Simulation summary

[MS-B86bl] Ca2YAg (P4mm, No. 99), neutral vacant Ag site, 32-atom cell: electronic DOS in a window of about ±0.4 eV centered on the Fermi energy = 1.072 states/eV per atom
[r2SCAN+D3(BJ)] Bi4As2S3 (P-3m1, No. 164), Ge atom occupying an As lattice site, 1 in 8: substitutional energy = 1.40 eV
[HSE] CsZnInCl6 (P312, No. 149), (11-20) surface plane, 12.9 Å film: ionization potential (IP) = 8.28 eV
[r²SCAN] Ba2V5O9 (P4/mmm, No. 123), neutral vacant O site (site 4 of 4), 32-atom cell (remark: doubtful): mean outward NN displacement Δr around the defect = 0.055 Å, maximum atomic displacement in the host lattice = 0.169 Å
[HSE] InGaAl2P4 (Pmm2), Ru substituting for Ga, 1 in 4 (remark: doubtful): computed max. energy gap near EF = 0.660 eV
[GGA-PBEsol] Ag3AsSe4 (P-43m, No. 215), Ge atom occupying an As lattice site, 1 in 4: substitutional energy = -0.80 eV
[HISS] PdF4, thin (100)-oriented layer, about 12 Å thick: E_vac − E_CBM = 8.80 eV
[PBEsol+D3] InGa2Te2Se (Cm, No. 8), two-dimensional crystal, 1 layer (remark: doubtful: it includes the strain energy of another functional's geometry): formation energy = -0.28 eV/atom
[GGA-PBEsol] Mg5HfAg4 (P4/mmm, No. 123), (110) surface plane, 4.5 Å film (remark: doubtful): electronic DOS in a window of about ±0.2 eV centered on the Fermi energy = 0.672 states/eV per atom
[rev-vdW-DF2] YIr4Ga6 (I-42m, No. 121), (001) surface plane, 13.8 Å film: WF = 4.74 eV
[r²SCAN] MoP2 (Cmc2_1, No. 36), Y atom occupying a Mo lattice site, 1 in 12: substitutional energy = 0.82 eV
[HSE] PtNi5 (P-3m1), (10-10) surface, 4.4 Å film: net spin moment = 0.87 Bohr magnetons per atom
[HSE] Ba2Sr6Ca (C2/m), (110) surface, 10.8 Å film (remark: doubtful: it includes the strain energy of another functional's geometry): γ_surf = 0.38 J/m^2
[r²SCAN] Zr4FeGa (P4/mcc, No. 124): lattice parameter along the a axis = 6.484 Å, unit-cell parameter c = 5.646 Å, calculated density = 6.861 g cm⁻³, average nearest-neighbor distance = 2.699 Å, smallest interatomic separation = 2.674 Å
[HISS] Sc5Si6 (P2/m, No. 10), Zr atom occupying a Sc lattice site (site 2 of 3), 1 in 20: electronic DOS in a window of about ±0.4 eV centered on the Fermi energy = 0.309 states/eV per atom
[AM05] ZrTi6VN4 (Amm2, No. 38), neutral vacant Ti site (site 2 of 3), 24-atom cell, from the pure elements (remark: doubtful: it includes the strain energy of another functional's geometry): ΔEf = 4.19 eV